DFT results

[r²SCAN] Sc2TaNbO8 in Pnc2, -1.2% biaxial strain in the (001) plane: computed minimum direct band gap = 3.607 eV
[HSE06] ordered Cd0.25Mg0.75O in R-3m: computed minimum direct band gap = 3.957 eV
[HSE06] Ba2TiO3F2 in P4/nmm: computed minimum direct band gap = 4.550 eV, direction-averaged hole mass mh (harmonic mean) = 1.504 m0
[HSE06+D3] C5H8NO3PTe in P21/c: computed minimum direct band gap = 2.703 eV